Simulation summary

Task: estimate the DFT (r2SCAN) result for Cu1 Hf2 Ni2 (space group Immm).
Answer: magnitude of the Ni quadrupole coupling constant 18.7 MHz, highest-frequency Ni NQR line 9.57 MHz, EFG tensor eigenvalue V_zz for Cu 6.58 ×10²¹ V/m², EFG asymmetry (Cu) 0.84, magnitude of the Cu quadrupole coupling constant 35.0 MHz and highest-frequency Cu NQR line 19.5 MHz

Q: What does DFT (r2SCAN) give for Ir2 Ni1 Ta1 (space group P4/mmm)?
A: The magnitude of the Ni quadrupole coupling constant is 0.364 MHz and the highest-frequency Ni NQR line is 0.182 MHz.

Q: What does DFT (r2SCAN) give for B2 Ge1 Ir5 Sc2 (space group P4/mbm)?
A: The magnitude of the Ge quadrupole coupling constant is 22.7 MHz, the highest-frequency Ge NQR line is 3.78 MHz, the EFG tensor eigenvalue V_zz for B is -0.42 ×10²¹ V/m², the EFG asymmetry (B) is 0.47, the magnitude of the B quadrupole coupling constant is 0.413 MHz and the highest-frequency B NQR line is 0.214 MHz.

Task: estimate the DFT (r2SCAN) result for Al2 Ba1 Ge1 La1 (space group Cmcm).
Answer: magnitude of the La quadrupole coupling constant 18.1 MHz, highest-frequency La NQR line 3.86 MHz, EFG tensor eigenvalue V_zz for Ge -3.44 ×10²¹ V/m², EFG asymmetry (Ge) 0.14, magnitude of the Ge quadrupole coupling constant 16.3 MHz and highest-frequency Ge NQR line 2.71 MHz

Task: estimate the DFT (r2SCAN) result for Ca6N3Br2Cl (space group P-3m1).
Answer: magnitude of the Cl quadrupole coupling constant 4.54 MHz and highest-frequency Cl NQR line 2.27 MHz

Q: What does DFT (r2SCAN) give for SrBi2Mo4O16 (space group C2/c)?
A: The magnitude of the Bi quadrupole coupling constant is 89.5 MHz and the highest-frequency Bi NQR line is 14.6 MHz.

Task: estimate the DFT (r2SCAN) result for Hf4 N1 O1 (space group P2₁/c).
Answer: magnitude of the N quadrupole coupling constant 0.262 MHz and highest-frequency N NQR line 0.244 MHz

Task: estimate the r2SCAN+U+rVV10 result for K2LiMnCl6 (space group P-3m1).
Answer: magnitude of the Li quadrupole coupling constant 0.047 MHz, highest-frequency Li NQR line 0.023 MHz, EFG tensor eigenvalue V_zz for Mn -0.22 ×10²¹ V/m², EFG asymmetry (Mn) 0.00, magnitude of the Mn quadrupole coupling constant 1.73 MHz and highest-frequency Mn NQR line 0.518 MHz

Task: estimate the r2SCAN+rVV10 result for C₆H₆IN (space group P3₂).
Answer: magnitude of the I quadrupole coupling constant 1709 MHz and highest-frequency I NQR line 513 MHz

Task: estimate the r2SCAN+rVV10 result for Ca1 H1 I1 (space group P4/nmm).
Answer: magnitude of the H quadrupole coupling constant 0.0043 MHz, highest-frequency H NQR line 0.0032 MHz, EFG tensor eigenvalue V_zz for I -1.36 ×10²¹ V/m², EFG asymmetry (I) 0.00, magnitude of the I quadrupole coupling constant 22.6 MHz and highest-frequency I NQR line 6.78 MHz

Q: What does r2SCAN+rVV10 give for InHfSe2 (space group R3m)?
A: The magnitude of the Hf quadrupole coupling constant is 571 MHz and the highest-frequency Hf NQR line is 122 MHz.

Q: What does DFT (r2SCAN) give for Al3 La1 Sc2 (space group P4/mmm)?
A: The magnitude of the Sc quadrupole coupling constant is 2.19 MHz and the highest-frequency Sc NQR line is 0.469 MHz.

Q: What does DFT (r2SCAN) give for Ba1 Ge1 O5 Ru1 (space group C2/c)?
A: The magnitude of the Ge quadrupole coupling constant is 6.49 MHz, the highest-frequency Ge NQR line is 1.08 MHz, the EFG tensor eigenvalue V_zz for Ru is 4.49 ×10²¹ V/m², the EFG asymmetry (Ru) is 0.93, the magnitude of the Ru quadrupole coupling constant is 49.9 MHz and the highest-frequency Ru NQR line is 13.4 MHz.

Q: What does r2SCAN+U+rVV10 give for Br5 Li1 Mn1 Tl2 (space group Cmc2₁)?
A: The magnitude of the Mn quadrupole coupling constant is 14.7 MHz and the highest-frequency Mn NQR line is 3.95 MHz.

Q: What does r2SCAN+rVV10 give for CsLiNpSe3 (space group Cmcm)?
A: The magnitude of the Li quadrupole coupling constant is 0.048 MHz and the highest-frequency Li NQR line is 0.027 MHz.

Task: estimate the r2SCAN+U result for NiMnO2(OH) (space group Cmc21).
Answer: magnitude of the Mn quadrupole coupling constant 20.7 MHz, highest-frequency Mn NQR line 6.11 MHz, EFG tensor eigenvalue V_zz for H 2.54 ×10²¹ V/m², EFG asymmetry (H) 0.02, magnitude of the H quadrupole coupling constant 0.175 MHz and highest-frequency H NQR line 0.132 MHz

Q: What does DFT (r2SCAN) give for Al1 Ca1 Cu2 Si1 (space group Imm2)?
A: The magnitude of the Al quadrupole coupling constant is 2.75 MHz, the highest-frequency Al NQR line is 0.797 MHz, the EFG tensor eigenvalue V_zz for Si is 0.82 ×10²¹ V/m² and the EFG asymmetry (Si) is 0.52.

Q: What does DFT (r2SCAN) give for ScZr2Ru (space group P4mm)?
A: The magnitude of the Ru quadrupole coupling constant is 29.4 MHz and the highest-frequency Ru NQR line is 8.81 MHz.

Q: What does DFT (r2SCAN) give for Co1 Ir2 Ti1 (space group P4/mmm)?
A: The magnitude of the Co quadrupole coupling constant is 29.9 MHz and the highest-frequency Co NQR line is 6.40 MHz.

Q: What does DFT (r2SCAN) give for Ge1 Si1 Ta1 (space group P4/nmm)?
A: The magnitude of the Ge quadrupole coupling constant is 16.6 MHz, the highest-frequency Ge NQR line is 2.77 MHz, the EFG tensor eigenvalue V_zz for Si is -4.61 ×10²¹ V/m² and the EFG asymmetry (Si) is 0.00.

Q: What does DFT (r2SCAN) give for Ba1 Ca2 Sr10 (space group Fmmm)?
A: The magnitude of the Ca quadrupole coupling constant is 1.25 MHz and the highest-frequency Ca NQR line is 0.267 MHz.

Q: What does DFT (r2SCAN) give for F5 Li1 Ti1 (space group C2/c)?
A: The magnitude of the Ti quadrupole coupling constant is 49.3 MHz and the highest-frequency Ti NQR line is 10.6 MHz.

Task: estimate the DFT (r2SCAN) result for MgHfPd4Zn2 (space group P4/mmm).
Answer: magnitude of the Hf quadrupole coupling constant 548 MHz, highest-frequency Hf NQR line 117 MHz, EFG tensor eigenvalue V_zz for Pd 4.81 ×10²¹ V/m², EFG asymmetry (Pd) 0.27, magnitude of the Pd quadrupole coupling constant 76.8 MHz and highest-frequency Pd NQR line 22.7 MHz

Task: estimate the r2SCAN+U result for Ag2 Br1 Cl3 Cu1 (space group R3̄m).
Answer: magnitude of the Br quadrupole coupling constant 144 MHz, highest-frequency Br NQR line 72.1 MHz, EFG tensor eigenvalue V_zz for Cl 8.77 ×10²¹ V/m², EFG asymmetry (Cl) 0.16, magnitude of the Cl quadrupole coupling constant 17.3 MHz and highest-frequency Cl NQR line 8.70 MHz

Q: What does DFT (r2SCAN) give for Co2 Hf1 Ir2 Ta1 Zn2 (space group P4̄m2)?
A: The magnitude of the Co quadrupole coupling constant is 6.80 MHz and the highest-frequency Co NQR line is 1.45 MHz.

Task: estimate the DFT (r2SCAN) result for Ag2 Li1 S4 V1 (space group I4̄2m).
Answer: magnitude of the S quadrupole coupling constant 5.08 MHz and highest-frequency S NQR line 2.54 MHz

Task: estimate the DFT (r2SCAN) result for Ga1 La1 Mg2 Si1 (space group I4mm).
Answer: magnitude of the Mg quadrupole coupling constant 3.32 MHz, highest-frequency Mg NQR line 0.981 MHz, EFG tensor eigenvalue V_zz for Ga 2.08 ×10²¹ V/m², EFG asymmetry (Ga) 0.00, magnitude of the Ga quadrupole coupling constant 8.59 MHz and highest-frequency Ga NQR line 4.29 MHz

Task: estimate the DFT (r2SCAN) result for K2Co3S4 (space group Fmmm).
Answer: magnitude of the S quadrupole coupling constant 7.21 MHz and highest-frequency S NQR line 3.61 MHz

Task: estimate the DFT (r2SCAN) result for Ga1 Pt2 Ti1 Zn2 (space group Pmc2₁).
Answer: magnitude of the Ga quadrupole coupling constant 30.0 MHz and highest-frequency Ga NQR line 15.0 MHz

Task: estimate the DFT (r2SCAN) result for C1 Mo1 Si2 V1 Y2 (space group Cm).
Answer: magnitude of the Mo quadrupole coupling constant 5.40 MHz, highest-frequency Mo NQR line 1.56 MHz, EFG tensor eigenvalue V_zz for C -2.83 ×10²¹ V/m² and EFG asymmetry (C) 0.50

Task: estimate the DFT (r2SCAN) result for Sr2PdIn2Sn4 (space group I4/mmm).
Answer: magnitude of the In quadrupole coupling constant 105 MHz, highest-frequency In NQR line 17.5 MHz, EFG tensor eigenvalue V_zz for Sn -5.21 ×10²¹ V/m² and EFG asymmetry (Sn) 0.06

Q: What does DFT (r2SCAN) give for Mn1 Pd8 V2 (space group C2/m)?
A: The magnitude of the Mn quadrupole coupling constant is 10.2 MHz and the highest-frequency Mn NQR line is 2.95 MHz.